formula; system; functional; remark; result
oxygen vacancy near the a-Al₂O₃/a-InGa₃Zn₂O₈ interface; at a depth of 4.9 Å in amorphous InGa₃Zn₂O₈ from interface 1, with 1 Ga, 1 In and 1 Zn nearest neighbors; HSE; "one site in one model; the glass itself may hold the carrier; a lower structure may be missing; this method missed its lab check"; "Fermi level above the amorphous InGa₃Zn₂O₈ VBM at which charge states +2 and 0 have equal formation energy 2.71 eV; Ec − E(+2/0), amorphous InGa₃Zn₂O₈ 0.15 eV; Fermi level above the amorphous Al₂O₃ VBM at which charge states +2 and 0 have equal formation energy 2.48 eV; Ec − E(+2/0), amorphous Al₂O₃ 2.96 eV"
H added to a Ga vacancy near the interface of amorphous HfO₂ on amorphous InGa₃Zn₂O₈; d_int = 3.0 Å (in a-InGa₃Zn₂O₈, from interface #1); HSE; "one site in one model; a metastable level; the glass itself may hold the carrier; the passivant doesn't stay bonded at the defect; the defect moves or rebonds away from this site; includes a wider rearrangement of the stack; its depth differs with its charge; this method missed its lab check"; Fermi level above the amorphous InGa₃Zn₂O₈ VBM at which charge states +2 and +1 have equal formation energy 0.70 eV